1. tetragonal LiNa3Cl3Br (space group P4/mmm): DFT-PBEsol (remark: doubtful: the cell and its end members may not have kept one structure) ΔE_mix vs. Pm-3m Li4Cl3Br and Pm-3m Na4Cl3Br 21.92 meV per atom